DFT results

At the TASK level, an N vacancy near the interface of SiO2 on the polar faces of GaN (5.9 Å into the GaN from interface 2, the N face, (000-1), of GaN against SiO2) (remark: one site in one model; an unsure charge correction; the same calculation in HSE06 missed its lab check) shows an Et − Ev (+3/+1), GaN of 0.11 eV.
According to HISS, a nitrogen dangling bond with three Ga neighbours plus an added H atom, near the interface of an Al2SiO5 on GaN(0001) stack (1.2 Å into the GaN from interface 2, the N face, (000-1), of GaN against Al2SiO5) (remark: one site in one model; a metastable level in HSE06; a lower structure may be missing; the carrier is trapped on other atoms nearby; the same calculation in HSE06 missed its lab check) has an Et − Ev (+1/0), GaN of 1.36 eV.
According to HSE06 hybrid DFT, an O interstitial near the HfO2/GaN(0001) interface (1.0 Å into the amorphous HfO2 from interface 1, the Ga face, (0001), of GaN against HfO2, bonded to 2 Ga + 1 N at charge +2, bonded to 1 Ga + 2 Hf at charge -2) (remark: one site in one model; includes a wider rearrangement of the stack; the defect moves or rebonds away from this site; not converged with the cell's size; this method missed its lab check) has an Et − Ev (0/-2), GaN of 0.91 eV, an energy from the 0/-2 defect transition level up to the GaN CBM of 2.30 eV, an ε(0/-2) − E_VBM, a-HfO2 of 1.91 eV and an energy from the 0/-2 transition level up to the amorphous HfO2 CBM of 3.64 eV.
According to r2SCAN meta-GGA, an N vacancy with added F near the Al2O3/GaN(0001) interface (6.2 Å into the GaN from interface 2, the N face, (000-1), of GaN against Al2O3) (remark: one site in one model; the same calculation in HSE06 missed its lab check) has an Et − Ev (+2/0), GaN of 2.04 eV.
At the TASK level, interstitial H near the interface of Si3N4 on the polar faces of GaN (5.0 Å into the amorphous Si3N4 from interface 1, the Ga face, (0001), of GaN against Si3N4, bonded to 1 N at charge +1, bonded to 1 Si at charge -1) (remark: one site in one model; a metastable level in HSE06; the same calculation in HSE06 missed its lab check) shows an Et − Ev (0/-1), GaN of 0.88 eV.